Simulation summary

Task: estimate the LAK on r2SCAN geometries result for an H atom (neighbours Zn at 1.78 Å (which has 3 O), In at 1.83 Å (4 O), In at 2.32 Å (5 O); nearest O at 2.67 and 2.67 Å) at an O vacancy holding two H (charge +2; as one H on metal and a hydroxyl; the missing O was bonded to 3 In and 1 Zn; nearest metals In at 1.8 Å, Zn at 2.0 Å, In at 2.4 Å, In at 2.6 Å and Ga at 3.5 Å) in am-InGaZnO4 (remark: such values missed their lab check, which had only other elements; a learned potential made the glass; includes a lasting rearrangement of the glass).
Answer: ²H NMR quadrupolar coupling parameter C_Q 0.049 MHz and electric-field-gradient (EFG) asymmetry η 0.77